Calculated properties

DFT (r2SCAN) run on hcp Ir (space group P63/mmc) finished: density of states within about 0.2 eV of the Fermi level = 1.090 states/eV per atom, mean Fermi velocity = 5.983 10⁵ m/s
DFT-PBE run on GeGa2Te4 (space group R-3m), uniaxial strain ε = +3% along [0001] finished: density of states within about 0.2 eV of the Fermi level = 0.367 states/eV per atom